crystal & case & method & remark & charge state q(E$_F$ = E$_F$,electrode) [e] \\
\hline
interstitial O in a stack of orthorhombic Hf0.5Zr0.5O2 between TiN(111) electrodes with 5.6 more O per nm² & 7.5 Å from the electrode's outer plane at interface 1, in the orthorhombic Hf0.5Zr0.5O2, 6.3×10¹³ per cm² & LAK & one site in one model; the oxide holds a little charge at the Fermi level & -2 \\